According to r2SCAN+rVV10 shifted to the HSE06 gap, C₆H₂N₃O₇Tl (space group #14) has a refractive index at 589 nm in a direction 13° from the a axis of 1.78, an index of refraction at 589 nm for light polarized 10° from the c-axis of 2.43 and a b-axis refractive index at 589 nm of 2.49.
At the r2SCAN shifted to the HSE06 gap level, AgB₃O₅ (space group #33) shows a n_a(589 nm) of 1.69, a b-axis refractive index at 589 nm of 1.74 and an index of refraction for c-polarized light (589 nm) of 1.71.